DFT results

- Fe2SeTe [P4/nmm], +3% uniaxial strain along [110]: revPBE net spin moment 1.02 Bohr magnetons per atom
- YGe2NbO8 [I-4, #82], +2% uniaxial strain along [100], other dimensions held: DFT (PBEsol) average nearest-neighbor distance 1.851 angstrom, distance from oxygen to the closest atom in its first coordination shell 1.784 angstrom, first-shell O bond distance (max.) 1.800 angstrom